Q: What does DD-RSH-CAM give for an Al dopant on a Si site (AlSi) in beta-silicon nitride (remark: a further charge may be stable; this method missed its lab check)?
A: The highest stable charge is 0.00 e and the lowest stable charge is -1 e.